First-principles data

DFT (r2SCAN) predicts that Nb_Mg-doped MgZnO2 (Pmc2_1, 3.12% of Mg sites, 6.6×10^20 cm^-3) (ordered alloy, neutral dopants in a periodic supercell, undoped r2SCAN lattice parameters, without SOC) (remark: the same calculation in HSE06 missed its lab check) has an optical effective mass along a (undoped host with as many electrons in rigid bands) of 0.429 m_e, an optical effective mass along b (undoped host with as many electrons in rigid bands) of 0.448 m_e and an optical effective mass along c (undoped host with as many electrons in rigid bands) of 0.439 m_e.
hybrid DFT (HSE06) gives monoclinic (P21/c) Hf0.5Zr0.5O2 with Zn on 3.12% of the cation sites and W on 3.12% of the cation sites (stress-free, one quasi-random Hf15Zr15ZnWO64 cell) a mean static permittivity (at fixed strain) of 19.0, a lowest principal static permittivity (at fixed strain) of 15.9, a middle principal static permittivity (at fixed strain) of 19.6 and a highest principal static permittivity (at fixed strain) of 21.3.